Simulation summary

Task: estimate the PBE+U result for monoclinic MnBO3 in C2/c, no. 15.
Answer: largest on-site spin moment 3.960 Bohr magnetons